DFT results

Task: estimate the r²SCAN+rVV10 result for the reaction Ti-O + H2O → Ti-OH + H-O of one molecule with one Ti-O bond in TiO₂ in non-crystalline form (state: product, site: one 1.88 Å bond selected for low TS energy, attacked Ti neighbours: 5 O, leaving O neighbours: 3 Ti, angles to the bond at O: 101°, 127°) (remark: a learned potential made the glass; other bonds change too; the attacked bond doesn't fully break).
Answer: atoms-in-molecules (AIM) charge on the Ti undergoing attack 2.33 e, Bader charge on the leaving O atom -1.27 e, net Bader charge on the reacting molecule's O -1.26 e and net Bader charge on the transferring H 0.64 e